{"formula": "rock-salt TaC", "sg": "Fm-3m, #225", "case": "ε_biax = -0.8% in the (110) plane", "xc": "HSE06", "mean density of states in a window of roughly ±0.2 eV centred on EF [states/eV per atom]": 0.248, "mean carrier speed at the Fermi energy [10⁵ m/s]": 11.98, "energy relative to the unstrained structure [meV/atom]": 3.162, "mean biaxial stress (tension positive) [GPa]": -5.923}
{"formula": "rock-salt ZrC", "sg": "Fm-3m", "case": "+3% biaxial strain in the (110) plane, other dimensions held", "xc": "MS2", "mean density of states in a window of roughly ±0.2 eV centred on EF [states/eV per atom]": 0.145, "energy relative to the unstrained structure [meV/atom]": 38.57, "mean biaxial stress (tension positive) [GPa]": 15.11}
{"formula": "PbGeSi4", "sg": "Cm", "xc": "LDA", "mean density of states in a window of roughly ±0.2 eV centred on EF [states/eV per atom]": 0.049}
{"formula": "Ga3ZnY3Ge2", "sg": "P-62m, #189", "xc": "HSE06", "mean density of states in a window of roughly ±0.2 eV centred on EF [states/eV per atom]": 0.253}
{"formula": "ZnLuCa", "sg": "I4mm, #107", "xc": "PBEsol", "mean density of states in a window of roughly ±0.2 eV centred on EF [states/eV per atom]": 0.909, "mean carrier speed at the Fermi energy [10⁵ m/s]": 2.799, "VRH shear modulus G [GPa]": 26.57, "E_Hill [GPa]": 65.57, "c11 [GPa]": 70.92, "c12 [GPa]": 25.22}
{"formula": "Al3CoTi2", "sg": "R-3m, #166", "xc": "HSE06", "mean density of states in a window of roughly ±0.2 eV centred on EF [states/eV per atom]": 0.524, "VRH shear modulus G [GPa]": 99.79, "E_Hill [GPa]": 243.8, "c11 [GPa]": 259.1, "c12 [GPa]": 82.99, "c13 [GPa]": 81.54}
{"formula": "BaAuSn", "sg": "P63/mmc", "case": "+1.5% biaxial strain in the (11-20) plane, other dimensions held", "xc": "PBEsol", "mean density of states in a window of roughly ±0.2 eV centred on EF [states/eV per atom]": 1.089, "energy relative to the unstrained structure [meV/atom]": 4.257, "mean biaxial stress (tension positive) [GPa]": 1.384}
{"formula": "Mo5Zr2Ta", "sg": "I4/mmm, #139", "xc": "r2SCAN", "mean density of states in a window of roughly ±0.2 eV centred on EF [states/eV per atom]": 0.865}
{"formula": "W2NbHfC4", "sg": "Pmm2, #25", "xc": "r2SCAN", "mean density of states in a window of roughly ±0.2 eV centred on EF [states/eV per atom]": 0.373}
{"formula": "AlGaCuRu", "sg": "F-43m, #216", "xc": "PBEsol", "mean density of states in a window of roughly ±0.2 eV centred on EF [states/eV per atom]": 0.437, "mean carrier speed at the Fermi energy [10⁵ m/s]": 6.476, "VRH shear modulus G [GPa]": 37.34, "E_Hill [GPa]": 104.7, "c11 [GPa]": 184.9, "c12 [GPa]": 172.8}
{"formula": "Al4CuIr2Ru", "sg": "P4mm, #99", "xc": "r2SCAN", "mean density of states in a window of roughly ±0.2 eV centred on EF [states/eV per atom]": 0.223}
{"formula": "Ag3LaSi2", "sg": "Cmmm, #65", "case": "keeping the LaAg3Al2 lattice", "xc": "HSE06", "mean density of states in a window of roughly ±0.2 eV centred on EF [states/eV per atom]": 0.341}